First-principles data

Q: What does rev-vdW-DF2 give for the reaction MoOCl3* → MoCl3* + O* on Mo(110) precovered with 10.7 NH per nm² (1.12 nm² cell) (remark: this method missed its lab check on clean surfaces' barriers; the layer rearranges into a higher form than its reference, and a lower one may exist; further bonds break past the saddle)?
A: The transition-state energy relative to the gas-phase reactant is -1.67 eV and the change in apparent activation energy relative to the clean surface, both measured from the gas phase is 3.13 eV.